DFT results

PET-MAD-S 1.6 (machine-learned potential) gives trigonal PbSnGe2Te6 (P312, No. 149) (remark: doubtful: it includes the strain energy of another functional's geometry) an energy relative to the composition-weighted average of SnGeTe3 and PbGeTe3 in their P-31m forms of -15.89 meV atom⁻¹.